We ran r2SCAN+rVV10 on the reaction O-H* + O-Sn(OMe)3* → (O)2Sn(OMe)2* + MeOH (later ligand exchange; following O-H* + Sn(OMe)4 → O-Sn(OMe)3* + MeOH; the grafted Sn is bonded to one O and one OH of the surface) on OH-covered a-SiO2 with 4.1 OH sites per nm² (computational cell spanning 1.45 nm^2) (remark: one patch of a glass that a learned potential made) and found that its zero-point-energy contribution to the activation barrier is -0.09 eV and its zero-point correction to the reaction energy to the separated products is -0.06 eV.
When the reaction NH2(g) + H* → NH3(g) (abstraction by a radical) at a surface C atom on H-covered diamond(001)-2×1 (1.01 nm² simulation cell) is calculated with r2SCAN+rVV10, the ΔZPE‡ (transition state minus adsorbed state) is -0.08 eV, the difference in zero-point energy between the transition state and the separated reactants is -0.04 eV, the ΔZPE_ads before reaction is 0.05 eV and the difference in zero-point energy between the separated products and the separated reactants (products minus reactants) is 0.07 eV.
We ran r2SCAN+rVV10 on the ligand transfer O* + NbCl5 → O-NbCl4* + Cl*, which hands Cl to a top In atom (originally bonded to 5 O) on bare bixbyite In2O3(111) (1.78 nm² cell) (remark: other bonds change too) and found that its zero-point energy correction to the activation barrier, relative to the adsorbed state is 0.01 eV and its ΔZPE‡ (separated reactants → TS) is 0.03 eV.
When the reaction SH* → S* + H* (decomposition of an adsorbed fragment; the group's H moves to a surface Ge atom that is two bonds from its site, and its S atom bonds to a surface Ge atom that is bonded to its site) at the two atoms of one dimer (Ge-SH and Ge-H) on otherwise clean Ge(001)-2×1 (2.56 nm² cell) is calculated with r2SCAN+rVV10, the zero-point vibrational energy correction to the barrier height is -0.08 eV and the ΔZPE of reaction is -0.01 eV.
When the etch step *HfF + HF(g) → *HfF-F + H (on 1 O), where F is shared with Hf (HF splitting its H-F bond; once the site has reacted with 1 HF) on bare amorphous HfO2 surface (in-plane supercell area: 1.19 nm2) is calculated with r2SCAN+rVV10 (remark: one patch of a glass that a learned potential made), the zero-point energy correction to the activation barrier, relative to the adsorbed state is -0.08 eV, the ΔZPE‡ (separated reactants → TS) is 0.00 eV, the zero-point energy correction to the pre-reaction adsorption energy is 0.08 eV and the ZPVE correction to ΔE_rxn (product relative to separated reactants) is 0.12 eV.
When the reaction O-Zr(NMe2)3* → O-ZrH(NMe2)2* + MeN=CH2 (β-hydride elimination; following O-H* + Zr(NMe2)4 → O-Zr(NMe2)3* + HNMe2; the grafted Zr is bonded to two O of the surface) on hydroxylated monoclinic ZrO2(-111), with 4.5 bridging OH per nm² (1.33 nm² cell) is calculated with r2SCAN+rVV10, the zero-point-energy contribution to the activation barrier is -0.12 eV and the zero-point correction to the reaction energy to the separated products is -0.21 eV.
When the reaction H(g) + CH3* → CH4(g) (abstraction by a radical) at a surface Si atom on otherwise H-covered 3C-SiC(001)-2×1 (Si-H at a neighbouring site, 1.52 nm² periodic surface cell) is calculated with r2SCAN+rVV10 (remark: the surface has already gained unpaired spins), the ΔZPE‡ (transition state minus adsorbed state) is -0.08 eV and the ΔZPE_ads before reaction is 0.15 eV.
We ran r2SCAN+rVV10 on the etch step (*Si)2(*SiI)SiI + I2(g) → (*Si)2SiI2 + *SiI2 (I2 breaking the Si-Si dimer bond) on Si(100)-(2×1) passivated with one I per dimer atom (two per dimer) (in-plane supercell area: 1.18 nm2) (remark: includes the strain of a crowded layer; other bonds change too) and found that its zero-point energy correction to the activation barrier, relative to the adsorbed state is -0.02 eV and its ΔZPE‡ (separated reactants → TS) is -0.02 eV.
When the reaction N-H* + Si3H8 → N-SiH2(SiH3)* + SiH4 (first ligand exchange) on β-Si3N4(0001) with 6.0 NH2 and 6.0 NH per nm² (1.50 nm² cell) is calculated with r2SCAN+rVV10 (remark: the saddle covers only part of the step), the zero-point correction to the barrier height measured from the adsorbed reactants is -0.12 eV and the zero-point vibrational energy (ZPVE) correction to the transition state energy with respect to the isolated reactants is -0.08 eV.
We ran r2SCAN+rVV10 on the etch step Br2(g) → Br (on 1 As) + Br (on 1 In) (Br2 breaking its Br-Br bond) on pristine InAs(110) (lateral cell size: 1.57 nm²) (remark: the saddle may be that of another motion) and found that its ΔZPE‡ (relative to the adsorbed state) is 0.00 eV and its zero-point correction to the barrier measured from the separated reactants is 0.01 eV.
When the reaction MeOH → OMe* + H* (dissociative adsorption) on clean rutile TiO2(110) (1.15 nm² simulation cell) is calculated with r2SCAN+rVV10 (remark: sensitive to the slab's thickness), the ΔZPE‡ (transition state minus adsorbed state) is -0.14 eV, the difference in zero-point energy between the transition state and the separated reactants is -0.06 eV, the ΔZPE_ads before reaction is 0.08 eV and the ZPE(product) − ZPE(separated reactants) is 0.03 eV.
When the reaction O-H* + Ga(tBu)3 → O-Ga(tBu)2* + isobutane (first ligand exchange) on hydroxylated β-Ga2O3(010) surface (5.8 terminal OH nm⁻², 5.8 bridging OH nm⁻²) (1.37 nm² simulation cell) is calculated with r2SCAN+rVV10, the ΔZPE‡ (transition state minus adsorbed state) is -0.13 eV, the difference in zero-point energy between the transition state and the separated reactants is -0.10 eV, the ΔZPE_ads before reaction is 0.03 eV and the difference in zero-point energy between the separated products and the separated reactants (products minus reactants) is 0.02 eV.